Simulation summary

We ran PBE+D3(BJ) on selenium substituting for phosphorus in Al$_2$NP in R$\bar{3}$m (1 in 7) and found that its DOS near E$_F$ (about ±0.4 eV) is 0.193 states/eV per atom. We ran revPBE on the (0 0 1) face of WMo$_2$Si$_6$ in C222 (13.2 Å film) (remark: doubtful: it includes the strain energy of another functional's geometry) and found that its surface energy γ is 1.9 J/m2. When the (010) surface of PtPdSi2 in Pmc21 (12.2 Å film) is calculated with PBEsol, the WF is 4.9 eV. We ran PBE on the (001) surface of TaSi2 in Fddd (8.7 Å film) and found that its surface energy γ is 2.3 J/m2. We ran PBE on germanium substituting for phosphorus in In$_4$NP$_2$Sb in P$\bar{4}$m2 (1 in 8) and found that its DOS near E$_F$ (about ±0.4 eV) is 0.146 states/eV per atom. When the (1 0 0) face of Ni$_2$Cu in I4/mmm (4.9 Å film) is calculated with PBEsol, the WF is 4.5 eV. We ran r2SCAN on bromine substituting for selenium (site 4 of 4) in Mg$_5$ZnSe$_6$ in Cmmm (8.33% Br) and found that its calculated widest gap in the density of states around E$_F$ is 1.186 eV and its calculated energy gap between occupied and unoccupied states is 0.000 eV. When MgInAl$_{10}$ in C2/m is calculated with MACE-MPA-0 (machine-learned potential), the bulk modulus B is 72 GPa.